Calculated properties

Task: estimate the rVV10 result for rhombohedral BiGeSbTe4 (R-3m, no. 166) (uniaxial [1-100] strain of +2%).
Answer: lattice constant a 4.463 Å, lattice constant c 82.62 Å, density 6.471 g/cm³, mean distance to the nearest neighbour 3.076 Å, shortest distance from Te to its first shell of neighbours 3.061 Å and longest distance from Te to its first shell of neighbours 3.327 Å

Q: What does PET-MAD-S 1.6 (machine-learned potential) give for orthorhombic CdSeSnTe (Pmm2, no. 25) (remark: without LO-TO splitting)?
A: The top optical phonon is 160 cm-1.